DFT results

According to r²SCAN, Cr2S3 in R-3 has a net magnetic moment μ of 0.0 μ_B/atom.
At the r²SCAN level, Na4FeO3 in Cc, No. 9 (+1% uniaxial strain along [001]) shows a net magnetic moment μ of 0.5 μ_B/atom.